La5AgS8 (space group I-4), electrons
functional: r²SCAN + SOC
Seebeck coefficient at 900 K and a carrier concentration of 1e+18 cm⁻³: -649 μV/K
Seebeck coefficient at 900 K and a carrier concentration of 1e+19 cm⁻³: -451 μV/K
Seebeck coefficient at 900 K and a carrier concentration of 1e+20 cm⁻³: -261 μV/K
Seebeck coefficient at 900 K and a carrier concentration of 1e+21 cm⁻³: -116 μV/K

Tl2CO3 (space group C2/m, monoclinic), n-type conduction
functional: r²SCAN + SOC
Seebeck coefficient at 900 K and a carrier concentration of 1e+18 cm⁻³: -667 μV/K
Seebeck coefficient at 900 K and a carrier concentration of 1e+19 cm⁻³: -470 μV/K
Seebeck coefficient at 900 K and a carrier concentration of 1e+20 cm⁻³: -278 μV/K
Seebeck coefficient at 900 K and a carrier concentration of 1e+21 cm⁻³: -124 μV/K